crystal & symmetry & case & functional & remark & result & measured \\
\hline
Bi1 H6 V1 & R$\bar{3}$, rhombohedral & - & LDA+U & - & maximum local spin moment 1.849 Bohr magnetons & - \\
YbFe2O4 & R-3m & - & HSE & 4f moments left out & maximum local spin moment 4.129 Bohr magnetons & - \\
Rb3MnO4 & I-42m & at 1 GPa & GGA-PBEsol & - & maximum local spin moment 1.392 Bohr magnetons & - \\
CuZrF$_6$ (copper(II) hexafluorozirconate) & I4/m, tetragonal & - & GGA-PBEsol & - & maximum local spin moment 0.775 Bohr magnetons & - \\
Mn1 S4 Sn1 & P2/m, monoclinic & spins alternating (001) planes & BEEF-vdW & - & maximum local spin moment 3.002 Bohr magnetons & - \\
Mn3 Nb2 Ti1 & P4/mmm, tetragonal & - & LDA+SOC & - & maximum local spin moment 0.023 Bohr magnetons & - \\
Cr1 Ge1 Mn2 S6 & R3, rhombohedral & +4.5% uniaxial strain along [0001], other dimensions held & HISS & - & maximum local spin moment 4.006 Bohr magnetons & - \\
RbOsF6 & R-3m & - & AM05 & - & maximum local spin moment 1.353 Bohr magnetons & - \\
MoSnTe4 & Cmc21 & - & HSE & - & maximum local spin moment 1.234 Bohr magnetons & - \\
NiO & R-3m & +0.75% uniaxial strain along [1-100] & TM & - & maximum local spin moment 1.462 Bohr magnetons & unstrained NiO (rhombohedral, R-3m): ordered moment 2 μB (for Ni, neutron diffraction) \\
Cu2 Fe1 Ge1 Se4 & Pmn2$_1$, orthorhombic & - & r²SCAN & not the ground state & maximum local spin moment 3.204 Bohr magnetons & - \\
Ca1 F6 Re1 & R$\bar{3}$, rhombohedral & -1.6% uniaxial strain along [0001] & LDA & - & maximum local spin moment 2.159 Bohr magnetons & - \\
Bi3 Ca1 Fe3 O12 Ti1 & R3, rhombohedral & - & HSE & - & maximum local spin moment 4.146 Bohr magnetons & - \\
Br4 Cl2 Ru1 Tl2 & C2/m, monoclinic & - & r²SCAN & - & maximum local spin moment 1.510 Bohr magnetons; DOS near E$_F$ (about ±0.2 eV) 0.179 states/eV per atom; spin polarisation near the Fermi level -99.77 % & - \\
CuSiO3 & Pmma & -0.8% biaxial strain in the (001) plane & mBEEF & not the ground state & maximum local spin moment 0.716 Bohr magnetons & - \\
Rb4RuO4 & C2/m & on the lattice of Cs4RuO4 & GGA-PBEsol & - & maximum local spin moment 1.260 Bohr magnetons & - \\
Cr1 Cs1 O6 S1 & P312, trigonal & spins up-up-down & GAM & - & maximum local spin moment 1.413 Bohr magnetons; total energy with respect to the solution started from parallel spins 6.955 meV per Cr atom & - \\
Rh2O3(II)-type Fe2O3 & Pbcn & +1% uniaxial strain along [100] & r²SCAN & - & maximum local spin moment 4.177 Bohr magnetons; energy relative to the unstrained structure 0.519 meV/atom; applied uniaxial stress (σ > 0 for tension) 1.901 GPa & unstrained Fe2O3 (α, corundum, R-3c): ordered moment 5 μB (for Fe, approximate, neutron diffraction) \\
Mn1 Ni1 O7 V2 & C2, monoclinic & -1.5% uniaxial strain along [001] & GGA-PBEsol & not the ground state & maximum local spin moment 3.834 Bohr magnetons; energy relative to the unstrained structure 0.910 meV/atom; applied uniaxial stress (σ > 0 for tension) -1.648 GPa & - \\
La2 Mg1 O6 V1 & R$\bar{3}$, rhombohedral & - & LAK & - & maximum local spin moment 0.949 Bohr magnetons & - \\
CoSnO3 & R-3 & -2% uniaxial strain along [0001] & r²SCAN & - & maximum local spin moment 2.692 Bohr magnetons; energy relative to the unstrained structure 2.736 meV/atom; applied uniaxial stress (σ > 0 for tension) -3.558 GPa & - \\
Ba4 Hf1 O12 Ru1 Sn2 & R$\bar{3}$m, rhombohedral & - & HSEsol & - & maximum local spin moment 1.543 Bohr magnetons & - \\
Ir1 O12 Y6 & R$\bar{3}$, rhombohedral & - & HSE & - & maximum local spin moment 1.752 Bohr magnetons & - \\
Mg1 O3 V1 & R$\bar{3}$, rhombohedral & spins ferromagnetic & r²SCAN & doubtful: differences from other cells or methods may come from unequal k-meshes, smearings or other settings & maximum local spin moment 0.829 Bohr magnetons & - \\
Br5 Li2 Ni1 & Cm, monoclinic & +1.6% biaxial strain in the (010) plane, other dimensions held & r²SCAN & - & maximum local spin moment 0.748 Bohr magnetons & - \\
alpha-oxygen & - & at 3 GPa & mBJ & - & maximum local spin moment 0.886 Bohr magnetons & - \\
Ba3 Ni2 O12 P2 Sr1 & P$\bar{4}$m2, tetragonal & - & HSE & - & maximum local spin moment 1.771 Bohr magnetons & - \\
Cu2 Mn1 S1 Se3 Si1 & Cm, monoclinic & - & TPSS & - & maximum local spin moment 4.266 Bohr magnetons & - \\
VCdBr4 & C2/m & spins up-up-down & PBEsol+SOC & - & maximum local spin moment 2.578 Bohr magnetons; maximum absolute local orbital moment 0.017 Bohr magnetons; E − E(FM start) -2.832 meV per V atom & - \\
Cr1 Cs3 O8 & I$\bar{4}$2m, tetragonal & - & AM05 & - & maximum local spin moment 0.948 Bohr magnetons & - \\
C$_{14}$H$_{24}$N$_2$NiO$_{15}$P$_4$ & C2/c, monoclinic & - & DD-r2SCANH & - & maximum local spin moment 1.808 Bohr magnetons & - \\
Rb2MgMnF6 & P4/mmm & +1% biaxial strain in the (001) plane & r²SCAN & not the ground state & maximum local spin moment 4.620 Bohr magnetons; energy relative to the unstrained structure 0.944 meV/atom; avg. in-plane stress (+ = tension) 1.398 GPa & - \\